First-principles data

Fe2P-type Mn2P (P-62m)
functional: r2SCAN meta-GGA
interband part of Im ε(ω) at a photon energy of 3 eV: 13
interband part of Im ε(ω) at a photon energy of 5 eV: 8.3

CaHf2P3 (P-3m1)
functional: r2SCAN meta-GGA
interband part of Im ε(ω) at a photon energy of 0.5 eV: 5.0
interband part of Im ε(ω) at a photon energy of 0.75 eV: 8.4
interband part of Im ε(ω) at a photon energy of 1 eV: 11
interband part of Im ε(ω) at a photon energy of 1.25 eV: 24
interband part of Im ε(ω) at a photon energy of 1.5 eV: 11
interband part of Im ε(ω) at a photon energy of 2 eV: 5.0

CaZr4Rh5 (P4/mmm, no. 123)
functional: r2SCAN meta-GGA
interband part of Im ε(ω) at a photon energy of 3 eV: 12
interband part of Im ε(ω) at a photon energy of 5 eV: 11

Nb4MoRh5 (Pmmm)
functional: r2SCAN meta-GGA
interband part of Im ε(ω) at a photon energy of 3 eV: 20
interband part of Im ε(ω) at a photon energy of 5 eV: 14

Mn4Co2GeSi (P-4m2, no. 115)
functional: r2SCAN meta-GGA
interband part of Im ε(ω) at a photon energy of 3 eV: 21
interband part of Im ε(ω) at a photon energy of 5 eV: 8.9

Y2NiPd3Ge4 (P-4m2)
functional: r2SCAN meta-GGA
interband part of Im ε(ω) at a photon energy of 3 eV: 8.8
interband part of Im ε(ω) at a photon energy of 5 eV: 7.8

Rh5AgGa4 (P4/mmm, no. 123)
functional: r2SCAN meta-GGA
interband part of Im ε(ω) at a photon energy of 3 eV: 13
interband part of Im ε(ω) at a photon energy of 5 eV: 5.0

Au8Zn2Sn (C2/m, no. 12)
functional: r2SCAN meta-GGA
interband part of Im ε(ω) at a photon energy of 0.5 eV: 99
interband part of Im ε(ω) at a photon energy of 0.75 eV: 50
interband part of Im ε(ω) at a photon energy of 1 eV: 37
interband part of Im ε(ω) at a photon energy of 1.25 eV: 29
interband part of Im ε(ω) at a photon energy of 1.5 eV: 23
interband part of Im ε(ω) at a photon energy of 2 eV: 14

La3Mg3IrPt2 (P-62m, no. 189)
functional: r2SCAN meta-GGA
interband part of Im ε(ω) at a photon energy of 0.5 eV: 82
interband part of Im ε(ω) at a photon energy of 0.75 eV: 51
interband part of Im ε(ω) at a photon energy of 1 eV: 46
interband part of Im ε(ω) at a photon energy of 1.25 eV: 27
interband part of Im ε(ω) at a photon energy of 1.5 eV: 19
interband part of Im ε(ω) at a photon energy of 2 eV: 13

AcPd4Al (Cmmm, no. 65)
functional: r2SCAN meta-GGA
interband part of Im ε(ω) at a photon energy of 0.5 eV: 75
interband part of Im ε(ω) at a photon energy of 0.75 eV: 63
interband part of Im ε(ω) at a photon energy of 1 eV: 43
interband part of Im ε(ω) at a photon energy of 1.25 eV: 31
interband part of Im ε(ω) at a photon energy of 1.5 eV: 24
interband part of Im ε(ω) at a photon energy of 2 eV: 18

Pd5Ag2Au2 (P-1)
functional: r2SCAN meta-GGA
interband part of Im ε(ω) at a photon energy of 0.5 eV: 73
interband part of Im ε(ω) at a photon energy of 0.75 eV: 50
interband part of Im ε(ω) at a photon energy of 1 eV: 38
interband part of Im ε(ω) at a photon energy of 1.25 eV: 29
interband part of Im ε(ω) at a photon energy of 1.5 eV: 24
interband part of Im ε(ω) at a photon energy of 2 eV: 17

Ti2PdAuAl2 (P-6m2, no. 187)
functional: r2SCAN meta-GGA
interband part of Im ε(ω) at a photon energy of 0.5 eV: 33
interband part of Im ε(ω) at a photon energy of 0.75 eV: 33
interband part of Im ε(ω) at a photon energy of 1 eV: 33
interband part of Im ε(ω) at a photon energy of 1.25 eV: 27
interband part of Im ε(ω) at a photon energy of 1.5 eV: 23
interband part of Im ε(ω) at a photon energy of 2 eV: 20

Nb6VPt (Pm-3, no. 200)
functional: r2SCAN meta-GGA
interband part of Im ε(ω) at a photon energy of 0.5 eV: 111
interband part of Im ε(ω) at a photon energy of 0.75 eV: 70
interband part of Im ε(ω) at a photon energy of 1 eV: 73
interband part of Im ε(ω) at a photon energy of 1.25 eV: 57
interband part of Im ε(ω) at a photon energy of 1.5 eV: 43
interband part of Im ε(ω) at a photon energy of 2 eV: 35

Ni2VGa (P4/mmm, no. 123)
functional: r2SCAN meta-GGA
interband part of Im ε(ω) at a photon energy of 0.5 eV: 49
interband part of Im ε(ω) at a photon energy of 0.75 eV: 38
interband part of Im ε(ω) at a photon energy of 1 eV: 30
interband part of Im ε(ω) at a photon energy of 1.25 eV: 32
interband part of Im ε(ω) at a photon energy of 1.5 eV: 25
interband part of Im ε(ω) at a photon energy of 2 eV: 21

Ti2CrGe2 (P4/mbm, no. 127)
functional: r2SCAN meta-GGA
interband part of Im ε(ω) at a photon energy of 3 eV: 14
interband part of Im ε(ω) at a photon energy of 5 eV: 10

PdAu4 (C2/m)
functional: r2SCAN meta-GGA
interband part of Im ε(ω) at a photon energy of 3 eV: 8.5
interband part of Im ε(ω) at a photon energy of 5 eV: 5.2